Simulation summary

Crystal & Space group & Method & Electron effective mass [m₀] \\
\hline
C18H12CuN6S4 & P-1 & r2SCAN+rVV10 & 20.00 \\
Cd₂P₂O₇·2H₂O & #2 & DFT (r2SCAN) & 0.48 \\
LiAuF₅ & #2 & DFT (r2SCAN) & 25.00 \\
Cs₂TcBr₆ & #225 & r2SCAN+rVV10 & 2.40 \\
chalcopyrite AgGaTe₂ & - & r2SCAN+rVV10 & 0.09 \\
FrAgCu₂Se₂ & #12 & r2SCAN+rVV10 & 0.52 \\
Ba₂CuTaO₆ & #225 & DFT (r2SCAN) & 2.60 \\
Tl₂PaI₂Br₄ & #12 & r2SCAN+rVV10 & 4.80 \\
Na₃Tl₃FeO₈ & #12 & DFT (r2SCAN) & 0.49 \\
LaAc(BO₃)₂ & #15 & DFT (r2SCAN) & 1.20 \\
TlAg₂RhF₆ & #148 & DFT (r2SCAN) & 0.85 \\
AgPd₂AuF₈ & #2 & r2SCAN+rVV10 & 18.00 \\
TlThBr₅ & #71 & r2SCAN+rVV10 & 1.20 \\
K₃AgMnCl₆ & #167 & r2SCAN+U+rVV10 & 0.49 \\
LiI & P63mc & r2SCAN+rVV10 & 0.36 \\
KGaW2O8 & P-3m1 & DFT (r2SCAN) & 3.40 \\
Dy2Se3 & Pnma & DFT (r2SCAN) & 0.43 \\
C₁₆H₈Br₂N₂ & #9 & r2SCAN+rVV10 & 20.00 \\
LiBaSb & #194 & r2SCAN+rVV10 & 0.40 \\
C₃H₆N₈O₃ & #14 & r2SCAN+rVV10 & 3.50 \\
BaBiCuSe3 & P21/m & r2SCAN+rVV10 & 0.34 \\
TaSe₂ & #12 & r2SCAN+rVV10 & 0.42 \\
K₂IBr & #166 & r2SCAN+rVV10 & 0.37 \\
BiSc₃S₆ & #11 & DFT (r2SCAN) & 1.20 \\
Sr3CaPo4 & Cmmm & r2SCAN+rVV10 & 0.36 \\
Hg₂Mo₂O₇ & #2 & DFT (r2SCAN) & 1.00 \\
GeNb₃(PO₄)₆ & #146 & DFT (r2SCAN) & 3.30 \\
ZnGeP₂ & #115 & DFT (r2SCAN) & 0.18 \\
Ba₂PdCl₆ & #14 & r2SCAN+rVV10 & 11.00 \\
YTaNi2Sn2 & Pmn21 & DFT (r2SCAN) & 0.64 \\
BaC2O4 & P-1 & DFT (r2SCAN) & 5.00 \\
AlNpO₃ & #167 & DFT (r2SCAN) & 1.40 \\